First-principles data

formula & space group & functional & Drude plasma frequency [eV] & RMS Fermi velocity [×10⁵ m/s] & product of resistivity and mean free path [×10⁻¹⁶ Ω m²] & minimum plasma energy ħω_p [eV] & largest principal plasma frequency [eV] & electrical resistivity times electron mean free path (ρ·λ) for transport along the best axis [×10⁻¹⁶ Ω m²] \\
\hline
AlAgY2 & #51 & r2SCAN & 3.13 & 4.08 & 21.8 & 2.98 & 3.36 & 20.7 \\
Ir3RuY2P4 & #115 & r2SCAN & 3.81 & 5.05 & 18.3 & 2.42 & 4.34 & 14.2 \\
Ti4SiB & #124 & r2SCAN & 3.44 & 2.83 & 12.7 & 2.88 & 4.33 & 8.86 \\
Hf3Mg2Sc2 & #65 & r2SCAN & 2.92 & 2.64 & 18.0 & 1.98 & 3.52 & 12.7 \\